First-principles data

amorphous InGaZnO4 of low density (5.24 g/cm³), O atom (bonded to 2 In and 2 Zn; 3.75 Å from the defect) at an O vacancy (charge 0; the missing O was bonded to 1 In, 1 Ga and 2 Zn; nearest metals Ga at 1.5 Å, In at 1.9 Å, Zn at 2.4 Å, Zn at 2.5 Å and Zn at 3.6 Å) by HSE06 on r2SCAN geometries (remark: such values missed their lab check; a learned potential made the glass) → ¹⁷O quadrupolar coupling constant C_Q -1.63 MHz